DFT results

Compound	Symmetry	Method	Volume [Å³ per atom]
STe	Cccm	r2SCAN+rVV10	26.4